V2Te2O7F2 (space group P-1, triclinic)
functional: r2SCAN+U+rVV10
sizes of spin moments (with spin-orbit coupling, V): 0.72 μB
net spin moment (with spin-orbit coupling): 2.00 μB per formula unit

Bi10Mo3O24 (space group C2, monoclinic), O-site Cl, site 4c at 0.18 0.14 0.84, in the growth that favours it most
functional: r2SCAN with HSE06 band edges
remark: further charges may be stable
formation energy with Fermi level at valence band top (charge +1): -0.61 eV
formation energy with Fermi level at valence band top (charge 0): 1.92 eV